Simulation summary

compound	case	functional	remark	peak cross-section of the O K-edge absorption (1st of 4 peaks) [Mb]	peak cross-section of the O K-edge absorption (2nd of 4 peaks) [Mb]	peak cross-section of the O K-edge absorption (3rd of 4 peaks) [Mb]	peak cross-section of the O K-edge absorption (4th of 4 peaks) [Mb]
low-density a-InGaZnO4 model with ρ = 4.75 g·cm⁻³	O atom (neighbours Ga at 1.88 Å (which has 4 O), In at 2.03 Å (5 O), In at 2.11 Å (3 O); 3.15 Å from the defect) at an O vacancy (charge 0; the missing O was bonded to 1 In and 2 Ga; nearest metals In at 1.6 Å, Ga at 1.6 Å, Ga at 2.5 Å, Ga at 3.3 Å and Ga at 3.6 Å), convolved with a 1 eV broadening function, energies calibrated on the observed peak of ZnO	LAK with a full core hole on r2SCAN geometries	not checked against measurements; a learned potential made the glass; includes a lasting rearrangement of the glass	0.92	0.99	0.48	0.45